Calculated properties

Calculations on CsO2Cl (No. 63) ((100) biaxial strain, ε = +1.5%) with PBEsol yield a volume of 23.1 Å³ per atom.